Computed values

optB86b-vdW gives Ta4W [R-3m] a volume of 17.5 Å³/atom.